β2-UNa<sub>2</sub>F<sub>6</sub> by PBEsol+SOC (remark: doubtful: the moment doesn't fit the electron count, so bands are partly filled on this k-mesh) → largest spin moment on one atom 1.570 μB, largest orbital moment on one atom, in size 2.868 μB
CdCo2F6 (P-31m), (11-20) surface, 10.3 Å film by r2SCAN → largest spin moment on one atom 2.687 μB